Calculated properties

| Formula | Space group | System | experiment | Method | Remark | Result |
|---|---|---|---|---|---|---|
| Y6OsCl10 | P-1 | - | - | r2SCAN+rVV10 | - | energy above hull 34 meV/atom; cohesive energy 5.00 eV/atom; density 3.86 g/cm³; formation energy with spin-orbit coupling -2.189 eV/atom |
| Hf2TlC MAX phase | - | - | - | HSE06 + SOC | - | undoped Seebeck coefficient with scattering by density of states (600 K) -19 μV/K |
| RbLuMnS3 | Cmcm | - | - | r2SCAN + SOC | - | orbital moments (spins along c, Mn) 0.005 μB; orbital moments (spins along [0.19 1 0], Mn) 0.010 μB |
| ScZr2Co | P4mm | - | - | r2SCAN + SOC | - | magnetic anisotropy constant -0.093 MJ/m³; magnetic anisotropy energy -0.047 meV per magnetic atom |
| C15 MgCu2 | - | - | bulk modulus 87.99 GPa (298 K, adiabatic) | r2SCAN+D3 | - | bulk modulus 111 GPa |
| Sb4O5Br2 | P2_1/c | mobile electrons | - | r2SCAN + SOC | - | highest power factor over relaxation time (with a coefficient of at least 100 microvolt per K, 600 K) 19 ×10¹⁰ W/(m K² s) |
| a-(Al2O3)0.88(La2O3)0.12 | - | - | - | r2SCAN+U with HSE06's shift | a learned potential made the glass | calculated Tauc gap 5.827 eV; refractive index at 633 nm 1.722 |
| La2Mg4RuIr | Amm2 | 193Ir Mössbauer spectrum | - | DFT-r2SCAN | - | quadrupole splitting (Ir) 4.64 mm/s; field gradient Vzz (Ir) 29.5 ×10²¹ V/m²; field gradient's asymmetry (Ir) 0.36 |
| perovskite KMgF3 | Pm-3m | Li on Mg's site, in the growth that favours it most | - | r2SCAN with HSE06 band edges | further charges may be stable | formation energy with Fermi level at valence band top (charge 0) 0.50 eV |
| Ag4AuZn4 | I4/mmm | - | - | DFT-r2SCAN | - | field gradient Vzz (Au) -7.66 ×10²¹ V/m²; field gradient's asymmetry (Au) 0.00; quadrupole coupling size (Au) 101 MHz; highest NQR line (Au) 50.6 MHz |
| Ag4TiSe4 | I-42m | electrons | - | HSE06 + SOC | - | Seebeck coefficient at 600 K (doping 1e+18 per cm³) -686 μV/K; Seebeck coefficient at 600 K (doping 1e+19 per cm³) -488 μV/K; Seebeck coefficient at 600 K (doping 1e+20 per cm³) -291 μV/K; Seebeck coefficient at 600 K (doping 1e+21 per cm³) -108 μV/K |
| Ag6AuIn | P4/mmm | 197Au Mössbauer spectrum | - | DFT-r2SCAN | - | quadrupole splitting (Au) 0.18 mm/s; field gradient Vzz (Au) 1.67 ×10²¹ V/m²; field gradient's asymmetry (Au) 0.00 |
| Cu2GaAlSe2S2 | C2 | - | - | DFT-r2SCAN | - | hole polaron mass 0.99 m_e |
| Ag3SbO4 | P4_122 | - | - | GW (G0W0@HSE06) | - | calculated band gap 1.75 eV |
| YPt2 (100) [Fd-3m] covered by NbP (001) [I4_1md] | - | - | - | r2SCAN+rVV10 | - | contact potential 0.61 eV |
| CrP2O6 | C2/c | - | - | r2SCAN + SOC | - | magnetic anisotropy constant 0.012 MJ/m³; magnetic anisotropy energy 0.0079 meV per magnetic atom |
| monoclinic KGdW2O8 | - | - | - | r2SCAN + SOC | - | magnetic anisotropy constant 0.017 MJ/m³; magnetic anisotropy energy 0.017 meV per magnetic atom |
| Ba2Ir2SnSi | P4mm | - | - | r2SCAN+rVV10 | - | formation energy -0.64 eV per atom |
| Tl2PbMo2O8 | R-3m | holes | - | HSE06 + SOC | - | highest power factor over relaxation time (300 K) 26 ×10¹⁰ W/(m K² s); highest power factor over relaxation time (600 K) 34 ×10¹⁰ W/(m K² s); highest power factor over relaxation time (900 K) 37 ×10¹⁰ W/(m K² s) |
| TiPt2Au | P4/mmm | - | - | DFT-r2SCAN | - | field gradient Vzz (Au) 14.6 ×10²¹ V/m²; field gradient's asymmetry (Au) 0.00; quadrupole coupling size (Au) 193 MHz; highest NQR line (Au) 96.4 MHz |
| VCrMn3 | Cmcm | - | - | r2SCAN + SOC | - | magnetic anisotropy constant 0.11 MJ/m³; magnetic anisotropy energy 0.0094 meV per magnetic atom |
| YAl₇N₈ | Cm | Y-site Mn, under the most favorable growth conditions for the defect | - | r2SCAN with HSE06 band edges | Its formation energy is below zero at every Fermi level, so either the crystal takes up this defect in bulk, or a competing phase that would limit it isn't listed | formation energy with Fermi level at valence band top (charge 0) -0.89 eV |
| RuIrCu | P4/nmm | - | - | DFT-r2SCAN | - | quadrupole coupling size (Ir) 139 MHz; highest NQR line (Ir) 69.6 MHz |
| elpasolite Cs2NaScF6 | Fm-3m | O on F's site | - | r2SCAN with HSE06 band edges | - | transition level above valence band (+2/+1) 0.45 eV |